DFT results

crystal & case & theory & remark & result \\
\hline
step in which adsorbed MoO$_2$F$_2$ and adsorbed Si react to give adsorbed MoO$_2$F and adsorbed SiF on Mo(110) & - & r²SCAN+rVV10//rev-vdW-DF2 & the same calculation in rev-vdW-DF2 missed its lab check & activation energy relative to the separately adsorbed reactants 0.49 eV \\
amorphous InGaZnO4 (cooled at 3 K/ps) & In atom (bonded to 7 O; 3.69 Å from the defect) at interstitial H (charge +1; as a hydroxyl; nearest metals Zn at 2.4 Å, Zn at 2.4 Å, In at 2.5 Å, Ga at 2.6 Å and Ga at 2.9 Å) & DFT-r2SCAN & such values missed their lab check, which had only other elements; a learned potential made the glass; includes a lasting rearrangement of the glass & ¹¹⁵In C_Q -142 MHz; EFG tensor asymmetry 0.61 \\
Pca2₁ HfO$_2$ with Gd on 12.5% and Ta on 12.5% of the cation sites & σ = 0, Hf$_{24}$Gd$_4$Ta$_4$O$_{64}$ SQS (one configuration), homogeneous P reversal through P4_2/nmc & DFT-PBEsol & the same calculation in r2SCAN+rVV10 missed its lab check; real films switch at far lower fields & forward intrinsic coercive field (maximum-slope estimate from the switching path) 11.6 MV/cm; intrinsic coercive field from the maximum slope of the switching path, backward 13.6 MV/cm \\
SiO$_2$(101) (α-cristobalite, OSiMe3: 2.4 nm⁻², OH: 2.4 nm⁻²) & O atom (in a molecule with no bond to the surface; bonded to H and C; donating an H bond to O) of intact adsorbed HCOOH, θ = 0.61 nm⁻² & HSE06 ΔSCF on r²SCAN+rVV10 geometries & not checked against measurements; one of several forms of this termination; at best metastable, as a reacted form is lower & O 1s BE shift (ref. O bound to H and C in HCOOH gas) -1.88 eV \\